DFT results

[HSE06-D3(BJ)//r2SCAN+rVV10] OH-covered a-SiO2 with 4.1 OH nm⁻², reaction O-H* + HfCl4 → O-HfCl3* + HCl (first ligand exchange), 1.45 nm² surface cell (remark: r2SCAN+rVV10 missed its lab check on barriers; one patch of a glass that a learned potential made; the reference surface relaxed to a lower form): activation barrier from the adsorbed state = 0.74 eV, energy of the transition state above the separated reactants = -0.61 eV, ΔE‡_rev (adsorbed products) = 0.30 eV, ΔE‡_overall, largest rise from any state to a subsequent one, desorption step included = 0.76 eV